DFT results

ScPdB (Cmcm) was studied in DFT-r2SCAN, where its cell volume per atom equals 13.4 Å³ per atom.

Within r2SCAN+rVV10, PdZrF8 (Pc) is found to have a cell volume per atom of 12.0 Å³ per atom.

CaIr3 (P-3m1) was studied in DFT-r2SCAN, where its cell volume per atom equals 17.2 Å³ per atom.

RhSF (C2/m) was studied in DFT-r2SCAN, where its cell volume per atom equals 16.1 Å³ per atom.

Within r2SCAN+rVV10, Cu6InP3 (Pmm2) is found to have a cell volume per atom of 15.3 Å³ per atom.

Within DFT-r2SCAN, Co3Ni4Pt (Amm2) is found to have a cell volume per atom of 11.3 Å³ per atom.

Within DFT-r2SCAN, Ca2AsN3 (Cmc21) is found to have a cell volume per atom of 15.1 Å³ per atom.

Within r2SCAN+rVV10, BiRuO5 (P-1) is found to have a cell volume per atom of 13.3 Å³ per atom.

Within DFT-r2SCAN, NaTcO(AsO4) (Pna2_1) is found to have a cell volume per atom of 14.1 Å³ per atom.

Within DFT-r2SCAN, W2Ge (P4/nmm) is found to have a cell volume per atom of 15.4 Å³ per atom.

Th4ScCoPd14 (C2/m) was studied in DFT-r2SCAN, where its cell volume per atom equals 17.7 Å³ per atom.

Within DFT-r2SCAN, SrMoFe (P4/nmm) is found to have a cell volume per atom of 26.3 Å³ per atom.

BaZnO (P3m1) was studied in DFT-r2SCAN, where its cell volume per atom equals 21.0 Å³ per atom.

Within DFT-r2SCAN, Ca2MgO3 (Imm2) is found to have a cell volume per atom of 12.6 Å³ per atom.

Within DFT-r2SCAN, RhNbO4 (P2_12_12) is found to have a cell volume per atom of 11.0 Å³ per atom.

Within DFT-r2SCAN, Au4O5Te (I-4m2) is found to have a cell volume per atom of 15.8 Å³ per atom.